First-principles data

silver indium ditelluride (I-42m, #121), +0.5% biaxial strain in the (110) plane; hybrid DFT (HSE06); computed smallest direct gap 1.723 eV [observed: unstrained AgInTe2 (I-42d): smallest direct gap 1.12 eV (300 K, absorption)]
Sn2SSe2Te (P3m1); rVV10; mean density of states in a window of roughly ±0.2 eV centred on E<sub>F</sub> 0.268 states/eV per atom; G<sub>H</sub> 13.77 GPa; Young's modulus (Voigt–Reuss–Hill average) 36.57 GPa; stiffness matrix element C11 74.36 GPa; stiffness matrix element C12 38.12 GPa; stiffness matrix element C13 22.70 GPa
Ti3C2N (P-3m1); DFT (r2SCAN) (remark: without LO-TO splitting); top zone-centre optical mode 702 cm⁻¹
Rb<sub>2</sub>PtS<sub>2</sub> (Immm, #71); HSE12s+SOC; computed smallest direct gap 3.140 eV
C54 titanium digermanide (Fddd, #70), -1% biaxial strain in the (100) plane; PET-OMat-S (machine-learned potential); lowest q = 0 optical phonon frequency ν<sub>opt</sub> (minus sign if imaginary) 93.49 cm⁻¹
YZnCuSi<sub>2</sub> (I-4m2, #119); DFT (r2SCAN); V/N 16.3 Å^3/atom
LaScZn<sub>2</sub> (Fm-3m, #225); DFT (r2SCAN); ΔH<sub>f</sub> -0.30 eV per atom
Na<sub>3</sub>TeF (Pm-3m, #221), -1.6% biaxial strain in the (001) plane; MACE-MPA-0 (machine-learned potential); E(ε) − E(0) 2.759 meV/atom; mean in-plane stress (negative in compression) -1.306 GPa
In<sub>3</sub>GaS<sub>2</sub>Te<sub>4</sub> (P1, #1); DFT (PBEsol) (remark: doubtful); static dielectric constant 14.0
Cs2InGaH4 (Amm2); DFT (LDA); ΔH<sub>f</sub> -0.29 eV per atom
inverse Heusler Mn<sub>2</sub>FeAl; DFT (PBEsol) (remark: doubtful); density ρ 7.090 g cm⁻³; mean distance to the closest neighbouring atom 2.447 Å; lattice parameter a 5.652 Å; mean distance between the aluminum site and the 8 closest atoms 2.447 Å
NbRuNiAl (I-4m2), at 4 GPa; DFT (r2SCAN); computed VBM–CBM gap 0.00 eV
LaGeN<sub>2</sub>F (Cmcm, #63), -2.4% uniaxial strain along [100]; evGW0@r2SCAN; computed VBM–CBM gap 3.01 eV
MnIr3 (Pm-3m); DFT (r2SCAN); net magnetic moment μ 0.59 μ_B/atom
TiPt4Al (Cmmm), on the lattice of TiCu4Al; hybrid DFT (HSE06); mean density of states in a window of roughly ±0.2 eV centred on E<sub>F</sub> 0.413 states/eV per atom
TiV<sub>2</sub>O<sub>4</sub> (Imma, #74); DFT (r2SCAN); computed VBM–CBM gap 0.50 eV
RhCu<sub>3</sub> (P-6m2, #187); DFT (r2SCAN); product of resistivity and electron mean free path in the ab plane 5.912 10⁻¹⁶ Ω m²; c-axis resistivity scaling figure of merit (ρ<sub>0λ</sub>) 11.13 10⁻¹⁶ Ω m²
In4NSb2As (Pm); HSEsol; V/N 26.5 Å^3/atom
La<sub>2</sub>PtAg (P4/mmm, #123), on the lattice of Y2PtAg; DFT (r2SCAN); product of resistivity and electron mean free path in the ab plane 7.582 10⁻¹⁶ Ω m²; c-axis resistivity scaling figure of merit (ρ<sub>0λ</sub>) 10.17 10⁻¹⁶ Ω m²
LaYCu<sub>2</sub>S<sub>4</sub> (P-3m1, #164), +1.5% biaxial strain in the (11-20) plane, other dimensions held; TASK; computed smallest direct gap 2.921 eV
CsPbTlCl6 (P312); r2SCAN+SOC; V/N 38.1 Å^3/atom
YInCO (R-3m, #166); SG4; V/N 15.4 Å^3/atom
NiAsS4 (C2/m); MS-PBEl (remark: doubtful: it includes the strain energy of another functional's geometry); ΔH<sub>f</sub> -0.01 eV per atom
Ti<sub>3</sub>Ga (Pm-3m, #221); hybrid DFT (HSE06); mean density of states in a window of roughly ±0.2 eV centred on E<sub>F</sub> 0.644 states/eV per atom
TiV<sub>2</sub>CN<sub>2</sub> (P3m1, #156); PBEsol+DMFT; computed VBM–CBM gap 0.00 eV
Cs2KAt3 (P-3m1); PET-MAD-S 1.6 (machine-learned potential) (remark: doubtful: it relaxed to a cell whose proportions differ from the given one's by over 8%); V/N 58.7 Å^3/atom
TiTaMoRu<sub>3</sub> (P3m1, #156); hybrid DFT (HSE06); ΔH<sub>f</sub> -0.35 eV per atom
MgYAu<sub>2</sub>Zn<sub>2</sub> (P-3m1, #164); hybrid DFT (HSE06) (remark: doubtful: it includes the strain energy of another functional's geometry); ΔH<sub>f</sub> -0.58 eV per atom
ZnAl2O4 spinel (Fd-3m), -1.5% biaxial strain in the (001) plane; DFT (r2SCAN); E(ε) − E(0) 4.196 meV/atom; mean in-plane stress (negative in compression) -4.620 GPa
WC-type MoN (P-6m2); GW (G0W0 from PBEsol); mean density of states in a window of roughly ±0.2 eV centred on E<sub>F</sub> 0.533 states/eV per atom; mean Fermi velocity ⟨v<sub>F</sub>⟩ 6.514 10⁵ m/s
BeZnS2 (R3m), +0.8% biaxial strain in the (0001) plane; r2SCAN-L; E(ε) − E(0) 0.982 meV/atom; mean in-plane stress (negative in compression) 1.373 GPa
Sc<sub>4</sub>PtAg<sub>3</sub> (P4/mmm, #123); DFT (r2SCAN); V/N 19.3 Å^3/atom